PrCuS2 (P21/c) was studied in DFT (r2SCAN), where its occupation n_5d per Pr atom equals 1.9, its occupation n_3d per Cu atom equals 9.7, its centre of gravity of the occupied Cu 3d states with respect to the top of the valence band equals -2.01 eV, its occupation n_3p per S atom equals 4.8 and its centre of gravity of the occupied S 3p states with respect to the top of the valence band equals -3.19 eV. Within DFT (r2SCAN), Ni6GaTe2 (I4mm) is found to have an occupation n_3d per Ni atom of 8.9, a normalized first moment of the occupied Ni 3d projected density of states about E$_F$ of -1.86 eV, an occupation n_4s per Ga atom of 1.3, a normalized first moment of the occupied Ga 4s projected density of states about E$_F$ of -7.70 eV, an occupation n_4p per Ga atom of 2.6 and a normalized first moment of the occupied Ga 4p projected density of states about E$_F$ of -4.12 eV. Ta$_6$Ni$_{16}$Si$_7$ G phase was studied in DFT (r2SCAN), where its occupation n_5d per Ta atom equals 4.0, its normalized first moment of the occupied Ta 5d projected density of states about E$_F$ equals -3.13 eV, its occupation n_3d per Ni atom equals 8.9, its normalized first moment of the occupied Ni 3d projected density of states about E$_F$ equals -2.66 eV, its occupation n_3p per Si atom equals 3.2 and its normalized first moment of the occupied Si 3p projected density of states about E$_F$ equals -4.93 eV. Y$_5$ZnBi$_2$ intermetallic (No. 62) was studied in r2SCAN+rVV10, where its occupation n_4d per Y atom equals 2.1, its normalized first moment of the occupied Y 4d projected density of states about E$_F$ equals -1.61 eV, its occupation n_3d per Zn atom equals 9.9, its normalized first moment of the occupied Zn 3d projected density of states about E$_F$ equals -7.00 eV, its occupation n_6s per Bi atom equals 1.6 and its normalized first moment of the occupied Bi 6s projected density of states about E$_F$ equals -11.39 eV. Within DFT (r2SCAN), ScNiGa3 (Pnma) is found to have an occupation n_4p per Ga atom of 2.3 and a normalized first moment of the occupied Ga 4p projected density of states about E$_F$ of -3.63 eV. the cesium yttrium tin bromide CsYSnBr$_6$ (No. 149) was studied in r2SCAN+rVV10, where its occupation n_4p per Br atom equals 5.4 and its centre of gravity of the occupied Br 4p states with respect to the top of the valence band equals -2.12 eV. InSnP14 (Pnma) was studied in DFT (r2SCAN), where its occupation n_5p per Sn atom equals 2.0, its normalized first moment of the occupied Sn 5p projected density of states about E$_F$ equals -4.36 eV, its occupation n_3p per P atom equals 3.4 and its normalized first moment of the occupied P 3p projected density of states about E$_F$ equals -5.41 eV. Within DFT (r2SCAN), La3BiO2 (I4/mmm) is found to have an occupation n_6p per Bi atom of 3.7, a normalized first moment of the occupied Bi 6p projected density of states about E$_F$ of -2.79 eV, an occupation n_2p per O atom of 4.7 and a normalized first moment of the occupied O 2p projected density of states about E$_F$ of -5.64 eV.